{"compound": "La-Au-Sn compound La3Au8Sn3", "space_group": "Immm", "method": "r2SCAN", "σ_abs/V for a small spherical nanoparticle in water at λ = 400–700 nm [μm²/μm³]": 19, "σ_abs/V for a small spherical nanoparticle in water at λ = 700–1350 nm [μm²/μm³]": 3.5}
{"compound": "Zr3SnC2 MAX phase", "method": "r2SCAN", "σ_abs/V for a small spherical nanoparticle in water at λ = 400–700 nm [μm²/μm³]": 15, "σ_abs/V for a small spherical nanoparticle in water at λ = 700–1350 nm [μm²/μm³]": 5.5}
{"compound": "TbPd2Si", "space_group": "Pnma", "method": "r2SCAN", "σ_abs/V for a small spherical nanoparticle in water at λ = 400–700 nm [μm²/μm³]": 17, "σ_abs/V for a small spherical nanoparticle in water at λ = 700–1350 nm [μm²/μm³]": 4.9}
{"compound": "Sc-Pd-Pt-Ga compound Sc3PdPt2Ga3", "space_group": "P-62m", "method": "r2SCAN", "σ_abs/V for a small spherical nanoparticle in water at λ = 400–700 nm [μm²/μm³]": 14, "σ_abs/V for a small spherical nanoparticle in water at λ = 700–1350 nm [μm²/μm³]": 5.2}
{"compound": "SrTaIr2Al", "space_group": "I-4m2", "method": "r2SCAN", "σ_abs/V for a small spherical nanoparticle in water at λ = 400–700 nm [μm²/μm³]": 14, "σ_abs/V for a small spherical nanoparticle in water at λ = 700–1350 nm [μm²/μm³]": 7.2}
{"compound": "Pd2AuZn", "space_group": "Fm-3m", "method": "r2SCAN", "σ_abs/V for a small spherical nanoparticle in water at λ = 400–700 nm [μm²/μm³]": 21, "σ_abs/V for a small spherical nanoparticle in water at λ = 700–1350 nm [μm²/μm³]": 5.0}
{"compound": "Sr2PdAu3", "space_group": "Pmm2", "method": "r2SCAN", "σ_abs/V for a small spherical nanoparticle in water at λ = 400–700 nm [μm²/μm³]": 20, "σ_abs/V for a small spherical nanoparticle in water at λ = 700–1350 nm [μm²/μm³]": 12}
{"compound": "ScAg2Sn", "space_group": "Pmmn", "method": "r2SCAN", "σ_abs/V for a small spherical nanoparticle in water at λ = 400–700 nm [μm²/μm³]": 19, "σ_abs/V for a small spherical nanoparticle in water at λ = 700–1350 nm [μm²/μm³]": 4.7}
{"compound": "Ca-Ag-Sn compound Ca3Ag2Sn4", "space_group": "C2/m", "method": "r2SCAN", "σ_abs/V for a small spherical nanoparticle in water at λ = 400–700 nm [μm²/μm³]": 12, "σ_abs/V for a small spherical nanoparticle in water at λ = 700–1350 nm [μm²/μm³]": 7.0}
{"compound": "Sr-Ca-Y-Pt compound SrCa2YPt", "space_group": "P4/mmm", "method": "r2SCAN", "σ_abs/V for a small spherical nanoparticle in water at λ = 400–700 nm [μm²/μm³]": 41, "σ_abs/V for a small spherical nanoparticle in water at λ = 700–1350 nm [μm²/μm³]": 7.4}
{"compound": "SrIrPdGaSn", "space_group": "P4/nmm", "method": "r2SCAN", "σ_abs/V for a small spherical nanoparticle in water at λ = 400–700 nm [μm²/μm³]": 28, "σ_abs/V for a small spherical nanoparticle in water at λ = 700–1350 nm [μm²/μm³]": 5.7}
{"compound": "Y-Zn-Al compound Y3ZnAl2", "space_group": "P4/mmm", "method": "r2SCAN", "σ_abs/V for a small spherical nanoparticle in water at λ = 400–700 nm [μm²/μm³]": 13, "σ_abs/V for a small spherical nanoparticle in water at λ = 700–1350 nm [μm²/μm³]": 3.1}
{"compound": "Ta-Nb-In compound TaNb2In", "space_group": "Cmmm", "method": "r2SCAN", "σ_abs/V for a small spherical nanoparticle in water at λ = 400–700 nm [μm²/μm³]": 12, "σ_abs/V for a small spherical nanoparticle in water at λ = 700–1350 nm [μm²/μm³]": 4.8}
{"compound": "lanthanum iridium germanide (LaIrGe)", "space_group": "P6_3/mmc", "method": "r2SCAN", "σ_abs/V for a small spherical nanoparticle in water at λ = 400–700 nm [μm²/μm³]": 17, "σ_abs/V for a small spherical nanoparticle in water at λ = 700–1350 nm [μm²/μm³]": 6.8}
{"compound": "indium rhodium sulfide (In2RhS4)", "space_group": "Imma", "method": "r2SCAN", "σ_abs/V for a small spherical nanoparticle in water at λ = 400–700 nm [μm²/μm³]": 8.3, "σ_abs/V for a small spherical nanoparticle in water at λ = 700–1350 nm [μm²/μm³]": 9.6}
{"compound": "Y-Ni-Ga compound YNiGa5", "space_group": "P4/mmm", "method": "r2SCAN", "σ_abs/V for a small spherical nanoparticle in water at λ = 400–700 nm [μm²/μm³]": 11, "σ_abs/V for a small spherical nanoparticle in water at λ = 700–1350 nm [μm²/μm³]": 4.8}